Simulation summary

Compound, Symmetry, Case, Functional, Result
PbNbNO2, P4/mmm, pressure: 3 GPa, r2SCAN, theoretical bandgap 0.2 eV
TaCu2, Fmmm, -, MACE-MPA-0 (machine-learned potential), Θ_D (elastic) 298.8 K
Al2S3, Cm, -, HSE06, mean distance between the aluminum site and the 4 closest atoms 2.267 Å
V11Co, Immm, uniaxial [001] strain of -2.4%, MEAM (force field), average volume per atom 13 Å3/atom